First-principles data

formula; symmetry; theory; remark; highest-frequency Γ mode without LO–TO splitting [cm-1]
BaCaSn2O6; Amm2; SevenNet-l3i5 (machine-learned potential); without LO-TO splitting; 723